Computed values

Compound & Symmetry & System & Functional & Theoretical electronic band gap [eV] & measured \\
\hline
ordered K$_{0.5}$Rb$_{0.5}$AgO$_{2}$ & Amm2, no. 38 & at 7.5 GPa & HSE06 & 2.25 & - \\
KCN & Pnma, no. 62 & - & GW (G0W0@HSE06) & 9.52 & - \\
Cu3Au-type Pt$_{3}$V & - & +1% uniaxial strain along [111] & PBEsol+DMFT & 0.00 & - \\
Zr3AgAl3Si2 & P-62m & - & PBEsol & 0.00 & - \\
BaTa2O6 & P4/mmm & on the lattice of SrTa2O6 & r2SCAN & 2.79 & unstrained BaTa2O6 (orthorhombic): band gap 4.1 eV \\
AgNiBa$_{2}$N & P4/mmm, no. 123 & - & HSE06 & 0.00 & - \\
LiO$_{2}$Cl & Cmcm, no. 63 & at 1 GPa & r²SCAN+rVV10 & 2.88 & - \\
ordered CdGe$_{0.5}$Si$_{0.5}$N$_{2}$ & I$\bar{4}$, no. 82 & - & HSE06 & 2.53 & - \\